At the RPBE on r2SCAN geometries level, the recoil ejection of HfCl from the surface of monoclinic HfO$_{2}$($\bar{1}$11), starting from the bare surface, with 2 Cl put in place of O at 3.1 per nm² (kick along the outward normal to the group HfCl as a whole with ligands that it shared with its neighbours, which has 4 Hf-O, 1 Hf-Cl and 1 Cl-Hf bonds to the surface and whose Hf lies 2.33 Å below the highest atom, 1.31 nm² cell at 0 K) (remark: not checked against measurements) shows a frozen-atom removal energy (to take neutral HfCl far away with every atom frozen) of 17.18 eV. According to HSE06 on r2SCAN geometries, the recoil ejection of SiF from the surface of Si(100)-(2×1), with one F on each dimer atom (kick 50° from the outward normal at a random open azimuth to the group SiF as a whole, which has 3 Si-Si bonds to the surface and whose Si lies 1.51 Å below the highest atom, 1.18 nm² cell at 0 K) (remark: the same calculation in r2SCAN missed its lab check on differences between elements' cohesive energies) has a frozen-atom removal energy (to take neutral SiF far away with every atom frozen) of 6.29 eV.